{"compound": "bcc W(001)/O (3.3 atoms/nm²)/bcc W(001) interface", "system": "stacking from bottom to top, close-packed rows parallel", "method": "RPBE", "remark": "the same calculation in r2SCAN missed its lab check; an idealized interface", "work of separation at the weakest cut [J m⁻²]": 5.52}